Calculated properties

beryllium iron silicide BeFe2Si (Fm-3m) by PBEsol+SOC -> magnetic moment 0.3 μB/atom